Calculated properties

| Formula | Case | Method | Remark | Mean initial-state O 1s binding-energy shift (relative to the same atoms without the defect) [eV] |
|---|---|---|---|---|
| a-InGaZnO4 obtained at a quenching rate of 270 K ps⁻¹ | 12 O atoms (those within 4 Å of the defect) at an O vacancy (charge 0; the missing O was bonded to 1 In, 1 Ga and 1 Zn; nearest metals Ga at 1.6 Å, In at 2.4 Å, Zn at 2.5 Å, Zn at 2.8 Å and In at 3.0 Å) | r2SCAN | not checked against measurements; a learned potential made the glass; it may ionize in a larger cell | 0.05 |
| amorphous indium gallium zinc oxide with an atomic ratio of In:Ga:Zn = 1:3:2 | 18 non-hydroxyl O atoms (those within 4 Å of the defect) at an O vacancy holding two H (charge +2; as one H on metal and a hydroxyl; the missing O was bonded to 2 Ga and 1 Zn; nearest metals Ga at 1.7 Å, Zn at 1.9 Å, Ga at 2.5 Å, Ga at 3.1 Å and In at 3.5 Å) | r2SCAN | not checked against measurements; a learned potential made the glass; without the cell's charged background, about 0.2 eV higher per unit of positive charge | 0.11 |
| amorphous indium gallium zinc oxide with an atomic ratio of In:Ga:Zn = 2:1:1 | 12 O atoms (those within 4 Å of the defect) at an O vacancy (charge 0; the missing O was bonded to 2 In and 2 Zn; nearest metals In at 1.3 Å, In at 1.8 Å, Zn at 2.3 Å, Zn at 2.7 Å and Ga at 3.5 Å) | r2SCAN | not checked against measurements; a learned potential made the glass; includes a lasting rearrangement of the glass | 0.00 |
| amorphous In-Ga-Zn oxide (In:Ga:Zn = 3:1:2) | 13 O atoms (those within 4 Å of the defect) at an O vacancy holding one H (charge +1; as H on metal; the missing O was bonded to 3 In and 1 Zn; nearest metals Zn at 1.7 Å, In at 2.2 Å, In at 2.5 Å, In at 2.6 Å and In at 3.4 Å) | r2SCAN | not checked against measurements; a learned potential made the glass; includes a lasting rearrangement of the glass; without the cell's charged background, about 0.2 eV higher per unit of positive charge | 0.07 |